La on Hf's site next to La on Hf's site in HfO2 (Pca21) (charge -1, spin 1/2, about C1 symmetry, nucleus: Hf with 7 O at 1.99 to 2.23 Å, 2.2 Å from the atom with the most spin) was studied in HSE06 hybrid DFT (remark: this charge is never the stable one; the defect's images may have set the spin's place; the electron may be partly the host's own; the isotropic part lacks core polarization), where its isotropic ¹⁷⁷Hf hyperfine coupling a equals -24.1 MHz and its axial ¹⁷⁷Hf hyperfine coupling b (A∥ = a + 2b) equals -0.80 MHz. Within r2SCAN+rVV10, a freestanding (111)-oriented Hf0.5Zr0.5O2 thin film 6 cation layers thick, cut from the ferroelectric orthorhombic Pca2_1 phase (polar axis c, Hf and Zr in alternate planes, 1×2 cell, with 2 × (OH⁻ added on the positive face and H⁺ added on the negative face), doped with 1 Si for Hf per 91 Å² cell, dopants in the middle layers) (remark: not checked against measurements) is found to have a solution energy (taking up α-cristobalite and giving off monoclinic HfO2) of 2.238 eV per Si.